Calculated properties

Sn2S3Se (space group Pm), sheet, 1 layer
functional: LDA
remark: doubtful
ionization potential: 6.4 eV

In2AlNSb2 (space group P3m1), (11-20) surface, 4.1 Å film
functional: PBEsol
ionization potential: 5.2 eV

(001)-oriented α-cristobalite germanium dioxide surface, t_film = 10.8 Å
functional: PBEsol
ionization potential: 8.1 eV

PdTeSe (space group P3m1), (11-20) surface, 3.9 Å film
functional: r2SCAN
ionization potential: 4.8 eV